| compound | space group | case | functional | remark | result |
|---|---|---|---|---|---|
| cobalt disilicide (CoSi$_{2}$) | Fm$\bar{3}$m | $\mathrm{C_{Si}}$ | r2SCAN + defect scattering theory | not checked against measurements | residual resistivity in the dilute limit 21.9 μΩ cm per at.% |
| nickel monoaluminide (NiAl) | Pm$\bar{3}$m | $\mathrm{Cl_{Ni}}$ | r2SCAN + defect scattering theory | not checked against measurements | residual resistivity in the dilute limit 15.1 μΩ cm per at.% |
| Ta | Im-3m | interstitial F | r2SCAN + defect scattering theory | - | residual resistivity in the dilute limit 5.33 μΩ cm per at.% |
| nickel disilicide (NiSi$_{2}$) | Fm$\bar{3}$m | $\mathrm{P_{Si}}$ | r2SCAN + defect scattering theory | not checked against measurements; the real crystal may never be dilute in its defects | residual resistivity in the dilute limit 4.14 μΩ cm per at.% |
| Ni$_{2}$Al$_{3}$ | P$\bar{3}$m1 | $\mathrm{Si_{Al}}$, 1a sublattice of Al | PBEsol + defect scattering theory | not checked against measurements | residual resistivity in the dilute limit (averaged over directions) 1.39 μΩ cm per at.% |
| copper (Cu) | Fm$\bar{3}$m | $\mathrm{F_{i}}$ | PBEsol + defect scattering theory | another form has nearly the same energy | residual resistivity in the dilute limit 4.01 μΩ cm per at.% |
| gold (Au) | Fm$\bar{3}$m | $\mathrm{Ti_{Au}}$ | PBEsol + defect scattering theory | it's magnetic in only some functionals | residual resistivity in the dilute limit 12.9 μΩ cm per at.% |
| Ni$_{5}$Al$_{3}$ | Cmmm | $\mathrm{V_{Ni}}$, Ni 2a site, a < b | LAK + defect scattering theory | not checked against measurements | residual resistivity in the dilute limit (averaged over directions) 15.7 μΩ cm per at.% |
| titanium disilicide (TiSi$_{2}$) | Fddd | $\mathrm{Mg_{Si}}$, axes labelled so that c > b > a | LAK + defect scattering theory | not checked against measurements | residual resistivity in the dilute limit (averaged over directions) 13.1 μΩ cm per at.% |